At the r²SCAN+rVV10 level, the reaction [C5H9O2]* + Ru(tmm)(CO)3 → [C5H9O2]Ru(tmm)(CO)2* + CO (Ru(tmm)(CO)3 = tricarbonyl(trimethylenemethane)ruthenium) at a full inhibitor layer of pivalic acid (bound by tBuCOOH + OH* → C5H9O2* + H2O; 2.8 per nm²) on amorphous SiO<sub>2</sub> with 4.1×10¹⁴ OH/cm² (1.45 nm² cell) (remark: not checked against measurements; an unconfirmed saddle; one patch of a glass that a learned potential made; the slab has a lower form) shows an E<sub>TS</sub> relative to the separated reactants of 1.55 eV and an activation energy from the adsorbed state of 2.19 eV.